Computed values

* amorphous InGaZnO4 (a-InGaZnO4), O atom (bonded to 1 In, 1 Ga and 1 Zn; 2.72 Å from the defect) at an O vacancy holding one H (charge -1; as H on metal; the missing O was bonded to 1 In, 2 Ga and 1 Zn; nearest metals Ga at 1.8 Å, Ga at 2.1 Å, In at 2.3 Å, Zn at 2.4 Å and In at 3.7 Å): r2SCAN (remark: not checked against measurements; a learned potential made the glass; metals trap two of the electrons, and in HSE06 such forms are almost never as stable as charge +1; without the cell's charged background, about 0.2 eV higher per unit of positive charge; with the core hole its sign may differ) initial-state O 1s binding-energy shift (relative to its element's mean in the defect-free film) -0.16 eV, initial-state O 1s binding-energy shift (relative to the same atom without the defect) -0.02 eV